DFT results

- Mn4Ta2O9 (#165): r²SCAN with independent particles and HSE06's gap, at long wavelengths static birefringence Δn (IPA) 0.087, index of refraction n(λ → ∞) at the independent-particle level 2.11
- Y3InSe6 (#36): r²SCAN with independent particles and HSE06's gap, at long wavelengths static birefringence Δn (IPA) 0.100, index of refraction n(λ → ∞) at the independent-particle level 2.63
- CdZnSe2 (P-4m2): r²SCAN with independent particles and HSE06's gap, at long wavelengths static birefringence Δn (IPA) 0.008, index of refraction n(λ → ∞) at the independent-particle level 2.48
- Ca(N3)2 (#70): r²SCAN with independent particles and HSE06's gap, at long wavelengths static birefringence Δn (IPA) 0.659, index of refraction n(λ → ∞) at the independent-particle level 1.90